First-principles data

ωB97M-V/SMD//B3LYP-D4 run on aqueous cleavage of the Si-O bond of Si(OSi(OH)3)2(OH)-OSi(OH)3 (a cluster model of SiO2) by OH⁻, microsolvated by 3 extra waters, 1 mol/L etchant, associative route (remark: this method missed its lab check; in ωB97M-V/SMD it lies below a neighboring minimum, so is no barrier from that side) finished: G(TS1) − G(separated reactants) for Si–O formation at 25 °C = 13.9 kJ/mol, Gibbs free energy of the second transition state (H transfer) relative to the separated reactants at 25 °C = 8.3 kJ/mol
ωB97M-V/C-PCM//B3LYP-D4 run on wet-etch step in which aqueous F⁻ breaks the Ge-Si bond of the SiGe cluster model GeH(GeH3)2-SiH3, direct mechanism with no adduct intermediate, 3 additional explicit waters, etchant concentration 1 mol/L (remark: this method missed its lab check; no saddle was found, so a constrained structure stands in for it) finished: free energy of TS1 (forming Ge-F, breaking Ge-Si) relative to isolated reactants at 25 °C = 171.8 kJ/mol, Gibbs energy at 25 °C of the second transition state, where the germanium–oxygen bond forms, referenced to infinitely separated reactants = 179.8 kJ/mol
ωB97M-V/SMD//B3LYP-D4 run on SiHF-Si + F⁻ reaction in water (Si–Si cleavage, (100)-like edge of the H-capped Si10 cage), microsolvated by 3 extra waters, 1 mol/L etchant, associative route (remark: this method missed its lab check; no saddle was found, so a constrained structure stands in for it; in ωB97M-V/SMD it lies below a neighboring minimum, so is no barrier from that side) finished: G(TS1) − G(separated reactants) for Si–F formation at 25 °C = 31.8 kJ/mol
LC-ωPBE-D3(BJ)/SMD//B3LYP-D4 run on the aqueous cleavage of the Ge-O bond of GeF3-OGe(OH)3 (a cluster model of GeO2) by HCl, 3 further explicit waters, etchant at 1 mol/L, its parts already together, associative path (remark: this method missed its lab check; no saddle was found, so a constrained structure stands in for it) finished: G(TS1) − G(separated reactants) for Ge–O formation at 25 °C = 14.7 kJ/mol